Task: estimate the HSE06 on r2SCAN geometries result for an O atom (bonded to 1 Ga and 3 Zn; 3.87 Å from the defect) at an O vacancy (charge +2; the missing O was bonded to 2 Ga and 2 Zn; nearest metals Zn at 2.1 Å, Ga at 2.3 Å, Ga at 2.4 Å, Zn at 2.4 Å and Ga at 2.9 Å) in low-density a-InGaZnO4 model with ρ = 5.53 g·cm⁻³ (remark: such values missed their lab check; a learned potential made the glass).
Answer: quadrupole coupling C_Q of ¹⁷O 1.55 MHz